HSE06//r2SCAN+rVV10 gives the removal of one surface atom as SiBr(g) on (11-20) face of 4H-SiC, initially bare, after uptake of 1.9 Br per square nanometre (A = 1.07 nm² per surface cell) (remark: not checked against measurements; an upper bound) a lowest removal energy found among the sites, with any ligands supplied by the surface of 8.55 eV.
r2SCAN+rVV10 gives the removal of one surface atom as TiF4(g) on initially clean anatase TiO2(001) after substitution of 10.9 O atoms per nm², each by 2 F (A = 1.28 nm² per surface cell) (remark: not checked against measurements; a rebuilt layer, which a real surface needn't reach; an upper bound; the starting surface has a lower form) a lowest removal energy found among the sites, with any ligands supplied by the surface of 1.35 eV.
r2SCAN+rVV10 predicts that the removal of one surface atom as InCl3(g) on initially bare InP(110), after adsorbing 10.9 Cl per nm² (1.47 nm² cell) (remark: not checked against measurements; a rebuilt layer, which a real surface needn't reach; an upper bound) has a lowest removal energy found among the sites, with any ligands supplied by the surface of 2.47 eV.
RPBE//r2SCAN+rVV10 predicts that the removal of one surface atom as IrF6(g) on (2×2)-O/Ir(111) (¼ ML, fcc hollow) after adsorption of 15.7 F per nm² (A = 1.02 nm² per surface cell) (remark: not checked against measurements; a rebuilt layer, which a real surface needn't reach; an upper bound) has a lowest removal energy found among the sites, with any ligands supplied by the surface of 0.74 eV.
RPBE//r2SCAN+rVV10 gives the removal of one surface atom as GeCl(g) on dimerized Ge(100)-(2×1) surface with one Cl per dimer atom, after 18.8 O/nm² are adsorbed (A = 1.28 nm² per surface cell) (remark: not checked against measurements; a rebuilt layer, which a real surface needn't reach; an upper bound) a lowest removal energy found among the sites, with any ligands supplied by the surface of 2.30 eV.
r2SCAN+rVV10 gives the removal of one surface atom as Nb(g) on Nb(110) surface carrying 9.8 adsorbed hydrogen atoms per nm², with no termination before adsorption (A = 0.92 nm² per surface cell) (remark: not checked against measurements; an upper bound) a lowest removal energy found among the sites, with any ligands supplied by the surface of 8.38 eV.
rev-vdW-DF2//r2SCAN+rVV10 gives the removal of one surface atom as SiCl4(g) on siloxane-bridged (0001) surface of α-quartz SiO2, initially bare, after substitution of 2 Cl for each of 3.5 O atoms per nm² (A = 1.44 nm² per surface cell) (remark: not checked against measurements; a rebuilt layer, which a real surface needn't reach; an upper bound) a lowest removal energy found among the sites, with any ligands supplied by the surface of 5.98 eV.
HSE06//r2SCAN+rVV10 gives the removal of one surface atom as CF4(g) on diamond(100)-(2×1), with one H on each dimer atom, after replacing 15.8 H per nm² by F (A = 1.01 nm² per surface cell) (remark: not checked against measurements; an upper bound) a lowest removal energy found among the sites, with any ligands supplied by the surface of 6.81 eV.
r2SCAN+rVV10 predicts that the removal of one surface atom as GaCl3(g) on GaN(10-10) passivated by one OH on each outermost Ga and one H on each outermost N, after replacing 6.1 OH per nm² by Cl (A = 0.99 nm² per surface cell) (remark: not checked against measurements; an upper bound) has a lowest removal energy found among the sites, with any ligands supplied by the surface of 6.16 eV.
HSE06//r2SCAN+rVV10 predicts that the removal of one surface atom as SiI2(g) on initially bare Si(100), with buckled dimers (p(2×2)), after adsorbing 8.5 I per nm² (1.18 nm² cell) (remark: not checked against measurements; a rebuilt layer, which a real surface needn't reach; an upper bound) has a lowest removal energy found among the sites, with any ligands supplied by the surface of 0.19 eV.
r2SCAN+rVV10 predicts that the removal of one surface atom as SnBr4(g) on pristine rutile SnO2(110) after substitution of 2 Br for each of 7.0 O/nm² (A = 1.29 nm² per surface cell) (remark: not checked against measurements; a rebuilt layer, which a real surface needn't reach; an upper bound; sensitive to the slab's thickness) has a lowest removal energy found among the sites, with any ligands supplied by the surface of 1.35 eV.
HSE06//r2SCAN+rVV10 predicts that the removal of one surface atom as Si(g) on initially bare Si0.5Ge0.5(100), with buckled dimers (p(2×2)), after adsorbing 19.6 O per nm² (1.23 nm² cell) (remark: not checked against measurements; a rebuilt layer, which a real surface needn't reach; an upper bound; one random arrangement of the alloy) has a lowest removal energy found among the sites, with any ligands supplied by the surface of 7.95 eV.